Al5BN4P2 (P3m1), neutral native B interstitial (B_i), 36 atoms per supercell, pure elements as reference | PET-OMat-S (machine-learned potential) | defect formation energy: 1.2 eV
AuCl (I41/amd) | PET-MAD-S 1.6+D3(BJ) (machine-learned potential) | formation energy: -0.3 eV/atom [experimental value: formation enthalpy -35 kJ/mol (298 K)]
Bi2Se3 (Pnma) | GGA-PBE | formation energy: -0.4 eV/atom [experimental value: Bi2Se3 (R-3m): formation enthalpy -140.2 kJ/mol, or -0.2906 eV/atom]
NaSbSSe (11-20) (R3m), film thickness 6.1 Å | HSE06@PBE | calculated Eg: 1.3 eV
RuCo5Al6 (P4/mmm), Ir at the Co position (Ir_Co) (site 1 of 3), on 1 of 10 sublattice sites | revPBE | DOS near EF (about ±0.4 eV): 0.374 states/eV per atom
In6AlGaSe8 (P-42m) | HSE06 hybrid DFT (remark: doubtful: it includes the strain energy of another functional's geometry) | E_mix (ref. In3GaSe4 and In3AlSe4, both I-42m): 0.032 meV atom⁻¹
RuB2 (100) (Pmmn), film thickness 5.7 Å | GGA-PBEsol | mean NN distance: 1.850 Å | z_max − z_min of the slab's atomic positions: 4.114 Å | shortest interatomic contact: 1.697 Å
Si2SnGe (Cm) | GGA-PBEsol | E_mix (ref. SiSn and SiGe, both P63mc): 14.41 meV atom⁻¹